HCl-dosed-and-adsorbed Ge(100)(2×1)-H (one H atop each dimer atom, 4.7 HCl taken up per nm²) (1.28 nm² surface cell) was studied in r²SCAN+rVV10 (remark: a rebuilt layer, which a real surface needn't reach), where its mean Bader charge before the modification (lifted surface Ge bonded to 2 Cl of the added atoms) equals 0.31 e, its mean Bader charge after the modification (lifted surface Ge bonded to 2 Cl of the added atoms) equals 1.27 e, its mean length of the intact back bonds to Ge before the modification (lifted surface Ge bonded to 2 Cl of the added atoms) equals 2.495 Å and its mean length of the intact back bonds to Ge after the modification (lifted surface Ge bonded to 2 Cl of the added atoms) equals 2.417 Å.
An O atom (of a hydroxyl; neighbours Ga at 1.88 Å (which has 4 O), Zn at 2.07 Å (5 O), Zn at 2.27 Å (5 O); H at 1.001 Å; 1.0 Å from the defect) at interstitial H (charge +1; as a hydroxyl; nearest metals Ga at 2.2 Å, Zn at 2.4 Å, Zn at 2.5 Å, Zn at 2.6 Å and Ga at 2.7 Å) in amorphous GaZnO_x (Ga/Zn = 1/1) was studied in r²SCAN with half a core hole (remark: such values missed their lab check; a learned potential made the glass), where its shift of the onset of the O K-edge absorption (relative to the same atom without the defect) equals 1.97 eV and its shift of the centroid of the O K-edge absorption (relative to the same atom without the defect) equals 1.24 eV.